Simulation summary

formula & system & theory & shortest bond length of Fe at its most favorable position at the domain wall [Å] & Bader charge on Fe at the lowest-energy domain-wall site [e] & magnetic moment of Fe (at its best place at the wall) [μB] & distance from Fe to its nearest bonded neighbor in the preferred domain [Å] & Q$_B$(Fe), lower-energy domain [e] & magnetic moment of Fe (in its preferred domain) [μB] \\
\hline
Fe in place of Ti at the 180° domain wall on (110) in tetragonal PbTiO3 & with a and b clamped to SrTiO3, charge -1, defect at (0.5, 0.5, 0.5) of the non-polar parent's cell, one defect per 91 Å² of wall & r²SCAN+rVV10 & 1.92 & 1.85 & 4.05 & 1.85 & 1.84 & 4.03 \\